* α-cristobalite SiO2(101) surface with 4.9 single silanol groups/nm², reaction Si-O-H* + SiH3(NiPr2) → Si-O-SiH3* + HNiPr2 (next cycle's ligand exchange; following O-H* + SiCl4 → O-SiCl3* + HCl and then O-SiCl3* + H2O → O-SiCl2(OH)* + HCl and then O-SiCl2(OH)* + H2O → O-SiCl(OH)2* + HCl and then O-SiCl(OH)2* + H2O → O-Si(OH)3* + HCl; the grafted Si is bonded to one O of the surface), lateral cell size 1.63 nm²: RPBE//r2SCAN+rVV10 (remark: r2SCAN+rVV10 missed its lab check on barriers; a higher saddle may lie on the way; a lower path may exist; the saddle covers only part of the step) reaction barrier with respect to the adsorbed initial state 0.21 eV, barrier height measured from the separated reactants 0.54 eV, overall energy barrier including desorption (largest rise from any state to a subsequent one) 0.54 eV